Calculations on the band of the Si-H stretch of SiH2 bonded to two Si (2 modes per cell) at the reacting site after the step Si2H6(g) → Si2H5* + H* (at two bonded surface atoms (bare Si and bare Si)) on otherwise H-terminated Si(110) (1.3 nm² surface cell) with rev-vdW-DF2 (remark: not checked against measurements; the product may have lower forms) yield an I_IR per cell (E ⊥ surface) of 7.7 km/mol.